Calculated properties

When the reactant complex of the gas-phase protolysis SiH3N(CH3)2 + CH3C(O)OH → SiH2(N(CH3)2)(OC(CH3)(O)) + H2 (singlet) is calculated with ωB97X-D3(BJ), the internuclear distance R(H–H) of the bond created by the reaction is 3.12 Å and the bond order (Mayer) of the H-H bond created by the reaction is 0.00.

We ran ωB97X-D3(BJ) on the transition state of the gas-phase protolysis SiH(N(CH3)2)3 + CH3OH → Si(N(CH3)2)3(OCH3) + H2 (singlet path) and found that its H–H bond-forming distance is 1.17 Å and its Mayer bond order for the newly forming hydrogen–hydrogen bond is 0.34.

We ran ωB97X-D3(BJ) on the transition state of the gas-phase protolysis SiH3N(CH3)2 + HN(CH3)2 → SiH2(N(CH3)2)2 + H2 (singlet path) and found that its H–H bond-forming distance is 1.10 Å and its Mayer bond order for the newly forming hydrogen–hydrogen bond is 0.48.

We ran ωB97X-D3(BJ) on the reactant complex of the gas-phase protolysis SiH(N(CH3)2)3 + HCl → SiCl(N(CH3)2)3 + H2 (singlet) and found that its internuclear distance R(H–H) of the bond created by the reaction is 2.97 Å and its bond order (Mayer) of the H-H bond created by the reaction is 0.00.

We ran ωB97X-D3(BJ) on the reactant complex of the gas-phase reaction MoH2Cp2 + Si(OOH)(OSiH3)3 → MoH(OOSi(OSiH3)3)Cp2 + H2 (singlet; second reactant: a molecular model of a hydroperoxide; surface modeled: silica) and found that its internuclear distance R(H–H) of the bond created by the reaction is 1.73 Å and its bond order (Mayer) of the H-H bond created by the reaction is 0.04.